Simulation summary

HSE06 on r2SCAN geometries gives an H atom (of a hydroxyl; nearest O at 0.996 and 1.58 Å; its O has Zn at 2.00 Å (which has 5 O), Zn at 2.03 Å (4 O), Zn at 2.04 Å (3 O)) at interstitial H (charge -1; as a hydroxyl; nearest metals Zn at 2.2 Å, Ga at 2.5 Å, Zn at 2.5 Å, Zn at 2.7 Å and Ga at 3.0 Å) in amorphous Ga-Zn oxide (Ga:Zn = 1:1) (remark: such values missed their lab check, which had only other elements; a learned potential made the glass; metals trap two of the electrons) a quadrupolar coupling C_Q(²H) of 0.203 MHz and an asymmetry ηQ of the quadrupole coupling tensor of 0.10.

HSE06 on r2SCAN geometries gives an H atom (neighbours Ga at 1.59 Å (which has 4 O); nearest O at 2.64 and 2.69 Å) at an O vacancy holding one H (charge +1; as H on metal; the missing O was bonded to 1 In and 2 Ga; nearest metals Ga at 1.8 Å, In at 2.3 Å, Zn at 2.8 Å, Zn at 2.8 Å and Zn at 3.1 Å) in amorphous phase of In-Ga-Zn-O with 1:2:1 cation stoichiometry (remark: such values missed their lab check, which had only other elements; a learned potential made the glass) a quadrupolar coupling C_Q(²H) of 0.068 MHz and an asymmetry ηQ of the quadrupole coupling tensor of 0.15.